Computed values

[r²SCAN] interstitial N at the coincidence interface of Si-terminated CoSi2(111) with N-terminated WC-type TaN(0001), most favourable interstitial site, a single solute atom per 0.86 nm², 7:12 in-plane cell ratio, misoriented by 10.9°, TaN strained -2.2%/-2.2% (remark: not checked against measurements; an idealized interface, with no sites tried inside the TaN; a lower structure may exist; the clean interface may be only metastable): energy change on segregation from an interstitial site in bulk CoSi₂ (negative if energetically favourable) = -2.26 eV